Calculated properties

ωB97X-D3(BJ) gives the TS for the abstraction SiCl(CH3)3 + GeH3 → Si(CH3)3 + GeH3Cl in the gas phase (doublet path) an interatomic distance R(Si-Cl) of the cleaving bond of 2.60 angstrom, a Mayer bond index of the breaking Si···Cl bond of 0.41, a forming Ge–Cl bond length of 2.54 angstrom and a BO_Mayer(Ge–Cl) of the forming bond of 0.48.
ωB97X-D3(BJ) predicts that SiCl3OCH3 + CH3OH → SiCl2(OCH3)2 + HCl (gas-phase protonolysis) has an internuclear separation of the reacting Si–Cl bond in the first reactant of 2.03 angstrom, a Mayer bond order of the reacting Si-Cl bond in the first reactant of 1.21, a Hirshfeld charge of Si in the first reactant of 0.40 e, a H–O bond length (reacting bond, second reactant) of 0.96 angstrom and a BO_Mayer(H–O) of the reacting bond in reactant 2 of 0.98.
ωB97X-D3(BJ) gives the transition state of the gas-phase oxidative addition WCp2 + SiH2Cl2 → W(SiH2Cl)Cp2Cl (triplet path) an interatomic distance R(Si-Cl) of the cleaving bond of 2.35 angstrom, a Mayer bond index of the breaking Si···Cl bond of 0.64, a forming W–Si bond length of 2.54 angstrom, a BO_Mayer(W–Si) of the forming bond of 0.81, a forming W–Cl bond length of 3.14 angstrom and a BO_Mayer(W–Cl) of the forming bond of 0.32.
ωB97X-D3(BJ) predicts that the product complex of the gas-phase silylation SnCl2 + Si2Cl6 → Sn(SiCl3)Cl + SiCl4 (singlet) has a Si-Cl internuclear distance for the bond formed in going from reactants to products of 2.02 angstrom and a Mayer bond order (MBO) of the Si–Cl bond created during the reaction of 1.23.
ωB97X-D3(BJ) gives the pre-reaction adduct of WCl5 with the OSiH2OSiH2OSiH2OSiH2 ring en route to W(OSiH2OSiH2OSiH2OSiH2Cl)Cl4 in the gas phase (doublet; second reactant: a molecular model of a siloxane ring of four Si; surface modeled: silica) a Si-Cl internuclear distance for the bond formed in going from reactants to products of 3.17 angstrom and a Mayer bond order (MBO) of the Si–Cl bond created during the reaction of 0.08.
ωB97X-D3(BJ) gives the gas-phase insertion reaction of SiHCl with SiCl(CH3)3 giving CH3Si(CH3)2SiHCl2 an internuclear separation of the reacting Si–Cl bond in the first reactant of 2.08 angstrom, a Mayer bond order of the reacting Si-Cl bond in the first reactant of 1.09 and a Hirshfeld charge of Si in the first reactant of 0.39 e.
ωB97X-D3(BJ) gives the transition state of the gas-phase reaction HfCl4 + Si(OH)3(Si(OH)3) → Hf(Si(OH)3)Cl3 + SiCl(OH)3 (singlet path; second reactant: a molecular model of an oxygen vacancy, which is an Si-Si bond; surface modeled: silica) (remark: another of the model's groups binds in the highest saddle, which may lie too low) a forming Si–Cl bond length of 2.04 angstrom and a BO_Mayer(Si–Cl) of the forming bond of 1.17.
ωB97X-D3(BJ) predicts that the transition state of the gas-phase oxidative addition Ir(acac)(cod) + SiH2Cl2 → Ir(SiH2Cl)(acac)(cod)Cl (singlet path; acac: acetylacetonate, cod: 1,5-cyclooctadiene) has an interatomic distance R(Si-Cl) of the cleaving bond of 2.21 angstrom, a Mayer bond index of the breaking Si···Cl bond of 0.82, a forming Ir–Si bond length of 2.55 angstrom, a BO_Mayer(Ir–Si) of the forming bond of 0.56, a forming Ir–Cl bond length of 2.46 angstrom and a BO_Mayer(Ir–Cl) of the forming bond of 0.43.
ωB97X-D3(BJ) predicts that the gas-phase ligand-exchange TS for ZnCl2 + SiH2I2 → ZnClI + SiH2ClI (singlet path) has a forming Si–Cl bond length of 2.33 angstrom and a BO_Mayer(Si–Cl) of the forming bond of 0.68.
ωB97X-D3(BJ) predicts that the NiCl2 + Si2Cl6 → Ni(SiCl3)Cl + SiCl4 silylation transition state in the gas phase (triplet path) has a forming Si–Cl bond length of 2.17 angstrom and a BO_Mayer(Si–Cl) of the forming bond of 0.89.
ωB97X-D3(BJ) gives the vapor-phase conversion of CoCl2 into Co(SiH2Cl)Cl3 via SiH2Cl2 oxidative addition (remark: a species has a lower, rearranged form; a species is a high-lying sextet, not what would really form) an internuclear distance R(Si-Cl) of the ruptured bond in the reaction product of 3.61 angstrom, a Mayer bond order of the broken Si-Cl bond in the product of 0.03, a d(Co–Si) of the new bond in the product of 2.83 angstrom, a Co-Si Mayer BO (bond formed, product) of 0.32, a d(Co–Cl) of the new bond in the product of 2.10 angstrom and a Co-Cl Mayer BO (bond formed, product) of 1.13.
ωB97X-D3(BJ) predicts that the gas-phase ligand-exchange TS for ZrCl4 + SiF4 → ZrCl3F + SiClF3 (singlet path) has a forming Si–Cl bond length of 2.31 angstrom and a BO_Mayer(Si–Cl) of the forming bond of 0.66.